{"formula": "tetragonal tantalum phosphide", "sg": "No. 109", "xc": "hybrid DFT (HSE06)", "volume [Å³/atom]": 15.6}
{"formula": "orthorhombic Al₃VO₄Cl₄", "sg": "No. 42", "case": "lattice fixed to that of Sc₃VO₄Cl₄", "xc": "r2SCAN0", "maximum local spin moment [Bohr magnetons]": 1.711}